Computed values

Pd3C2O2 (space group P-31m, no. 162) (wavelength: 775, thickness: 10) was studied in r2SCAN+rVV10, where its plasma energy (minimum over polarisation directions) equals 0.10 eV, its intermediate principal plasma energy normalized to the largest equals 1, its 775 nm reflectivity equals 40 %, its −Re(ε)/Im(ε) at a wavelength of 775 nm equals 0.00, its L* value equals 69 and its red–green coordinate a* equals -2.

Hf3ZrP4 (space group P3m1) was studied in r2SCAN, from the optical spectrum, where its conduction-electron plasma energy equals 3.31 eV.

Within rev-vdW-DF2, La4AuO4I3 (space group Amm2, no. 38) is found to have an E_f of -2.74 eV atom⁻¹.

LiAs3O4Cl2 (space group P21, no. 4) was studied in r2SCAN+rVV10, where its atomic volume equals 16.2 Å3/atom.